At the r2SCAN meta-GGA level, Cl replacing S at a full screw dislocation in zinc monosulfide (F-43m) (Burgers vector 1/2⟨110⟩, line along ⟨110⟩, core structure: shuffle set, in the middle of a six-membered ring, one defect per 15.2 Å of line) (remark: this method missed its lab check in Si; the core shifts or is rebuilt, so it depends on the defects' spacing) shows a binding energy to the dislocation (positive if they attract, Fermi level 0.12 eV above the valence band) of 0.60 eV and a binding energy to the dislocation (positive if they attract, Fermi level 2.52 eV above the valence band) of 0.99 eV.
At the rev-vdW-DF2 level, Cu substituting for one Si atom at a depth of 0.7 Å in Si/Ti-terminated TiSi(210) (lattice constants b < c < a) (remark: this method missed its lab check on pure metals) shows a substitution energy (Cu taken from solid Cu, Si returned to solid Si) of 1.64 eV and a segregation energy (from the like site 5.0 Å deep, negative if this site is favored) of 0.30 eV.
According to DD-r²SCAN + one-dimensional multiphonon theory with HSE06 coupling, Cu on Zn's site next to a vacancy of Zn in wurtzite ZnO (P63mc) (net spin 3 μB at charge 0 and 2 μB at charge -1) (remark: a lower electronic state was found; the carrier changes its orbital on the way; from an extrapolated curve; near or past the s-wave limit, so it only shows fast capture; such values missed their lab check badly, and real capture can be far faster) has a direct multiphonon capture cross-section at 300 K (hole capture at charge -1) of 1.2e-13 cm².
According to HSE06 hybrid DFT, the C_O–Zr_Si center in alpha-quartz silicon(IV) oxide (charge +1, spin 1/2, about C1 symmetry, nucleus: O with 2 Si at 1.60 to 1.61 Å, 3.12 Å from the atom with the most spin) (remark: a lower, rearranged state exists) has an isotropic ¹⁷O hyperfine coupling a of -4.58 MHz, an axial ¹⁷O hyperfine coupling b (A∥ = a + 2b) of -1.06 MHz, a quadrupole coupling eQVzz/h of ¹⁷O of -5.32 MHz, a field-gradient asymmetry η of 0.18, a net spin on the atom (in its Voronoi cell) of 0.009 electrons and a net s spin on the atom (in its PAW sphere) of 0.001 electrons.
At the DD-r²SCAN level, the Zn_Si–Cu_i center in elemental silicon (net spin moment: 1 μB for charge 0, 0 μB for charge -1) shows a mass-weighted displacement ΔQ between the charge states (0/-1) of 1.46 amu^½ Å and a largest displacement of an atom between the charge states (0/-1) of 0.11 Å.
According to r²SCAN+rVV10, O-deficient monoclinic Hf0.5Zr0.5O2 (P21/c) with 1.56% of O sites vacant and uncompensated (polar-phase (111) in-plane lattice, ε∥ = 0%, this phase in its lowest-energy epitaxial orientation, single quasirandom Hf16Zr16O63 supercell) (remark: not checked against measurements; the monoclinic phase is strongly distorted) has an energy relative to the polar Pca21 film of 52.0 meV per formula unit.
According to RPBE//r²SCAN+rVV10, the etch step *AlBr2 + *Br → AlBr3(g) (the Al is an adatom, and takes Br from the terrace) on (110) RuAl with 1.0 Br nm⁻² on its terrace (1.00 nm^2 surface supercell) (remark: not checked against measurements; its electronic state is in doubt; r2SCAN+rVV10's magnetism here may be an artefact; the initial surface has a lower form) has a reaction energy (to the separated products) of 1.64 eV and a reaction energy (to the adsorbed product in its lowest form found) of 0.15 eV.
According to LAK on r²SCAN geometries, a Zn atom (bonded to 4 O; 3.38 Å from the defect) at an O vacancy holding one H (charge +1; as H on metal; the missing O was bonded to 1 In and 2 Ga; nearest metals Ga at 1.7 Å, Ga at 2.2 Å, In at 2.3 Å, In at 3.0 Å and Zn at 3.4 Å) in amorphous In-Ga-Zn-O (In:Ga:Zn = 2:1:1) (remark: such values missed their lab check; a learned potential made the glass) has a quadrupole coupling C_Q of ⁶⁷Zn of 23.0 MHz.
At the r²SCAN+rVV10 level, a shorted capacitor of tetragonal (P4mm) PbTiO3 (001) on SrO-ended SrRuO3(001) and under Au(001) (17 cation planes thick, ending in TiO2, cubic perovskite SrRuO3 and fcc Au strained to fit the film, abrupt single-domain model, polarized away from the top interface, at the interface that the polarization points toward) (remark: not checked against measurements; the top electrode is strained by up to 5.7%) shows an areal density of contacts from the film's Ti to the electrode's Sr of 26.6 per nm², a shortest length of contacts from the film's Ti to the electrode's Sr of 3.43 Å, a mean length of contacts from the film's Ti to the electrode's Sr of 3.43 Å, an areal density of contacts from the film's Pb to the electrode's Sr of 6.6 per nm², a shortest length of contacts from the film's Pb to the electrode's Sr of 3.98 Å and a mean length of contacts from the film's Pb to the electrode's Sr of 3.98 Å.
At the r²SCAN-D4/SMD//B3LYP-D4 level, the aqueous cleavage of the Si-O bond of SiF3-OSi(OH)3 (a cluster model of SiO2) by H3PO4 (2 further explicit waters, etchant at 1 mol/L, associative path) (remark: this method missed its lab check; a lower path may exist) shows a Gibbs energy barrier at 25 °C (largest rise from the reactants or any minimum reached first) of 43.3 kJ/mol and a log10 of the Eyring rate per bond in s⁻¹ (25 °C, 1 mol/L of etchant) of 5.2.
At the DD-RSH-CAM level, the Sr_Hf defect in hafnon (hafnium(IV) silicate) (remark: a charge may not be stable) shows a zero phonon line (electron capture at charge -1) of 6.88 eV, a relaxation energy (electron capture at charge -1) of 1.53 eV, a mean phonon energy (electron capture at charge -1) of 80 meV, a lower bound on the Huang Rhys factor (electron capture at charge -1) of 19.0, a classical barrier to nonradiative capture (electron capture at charge -1) of 4.67 eV and an emission peak if radiative (electron capture at charge -1) of 5.35 eV.
According to r²SCAN on HSE06 geometries, Sn on Hf's site next to Y on Hf's site in monoclinic HfO2 (P21/c) (charge 0, spin 1/2, about C1 symmetry, nucleus: Hf with 7 O at 2.00 to 2.32 Å, 2.16 Å from the atom with the most spin) has a net spin on the atom (in its Voronoi cell) of -0.013 electrons.